Within PBE, monoclinic Fe<sub>3</sub>Pt<sub>2</sub>Ni<sub>5</sub> (C2/m, no. 12) ((001) in-plane biaxial strain of +4.5%) is found to have a density of states within about 0.2 eV of the Fermi level of 1.208 states/eV per atom, a spin polarisation near the Fermi level of -67.58 %, a largest spin moment on one atom of 2.905 μB, an energy relative to the unstrained cell of 26.85 meV/atom and a mean in-plane stress, positive in tension of 6.330 GPa.

monoclinic TaMo<sub>3</sub>N<sub>4</sub> (P2/m, no. 10) (under uniaxial strain of +2.25% in the [001] direction) was studied in PBE, where its density of states within about 0.2 eV of the Fermi level equals 0.512 states/eV per atom, its energy relative to the unstrained cell equals 10.58 meV/atom and its uniaxial stress, positive in tension equals 14.30 GPa.

Within r²SCAN, rock-salt LaAs (Fm-3m) (-2% biaxial strain in the (001) plane) (remark: doubtful) is found to have a density of states within about 0.2 eV of the Fermi level of 0.044 states/eV per atom.

Within optB88-vdW, monoclinic ordered Hf<sub>0.25</sub>Zr<sub>0.75</sub>Si (Pm, no. 6) (+2.4% [100]/[010] shear strain) is found to have a density of states within about 0.2 eV of the Fermi level of 0.256 states/eV per atom.

Within PBEsol, monoclinic TaW<sub>2</sub>Mo<sub>3</sub> (Pm, no. 6) is found to have a density of states within about 0.2 eV of the Fermi level of 0.451 states/eV per atom.

cubic nickel disilicide (NiSi<sub>2</sub>) (Fm-3m, no. 225) (pressurized to 1.5 GPa) was studied in RPBE, where its density of states within about 0.2 eV of the Fermi level equals 0.300 states/eV per atom and its mean Fermi velocity equals 6.826 10⁵ m/s.

Within LAK, Ta3TiC4 (Pmmm) (+3% uniaxial strain along [010]) (remark: doubtful: the k-mesh, or the interpolation on it, may be too coarse) is found to have a density of states within about 0.2 eV of the Fermi level of 0.311 states/eV per atom.

Within PBE, CoNi2GeAl2 (P4mm) (+2.4% uniaxial strain along [110], other dimensions held) is found to have a density of states within about 0.2 eV of the Fermi level of 0.514 states/eV per atom, a spin polarisation near the Fermi level of -8.16 %, a largest spin moment on one atom of 0.654 μB, an energy relative to the unstrained cell of 5.122 meV/atom and a uniaxial stress, positive in tension of 5.386 GPa.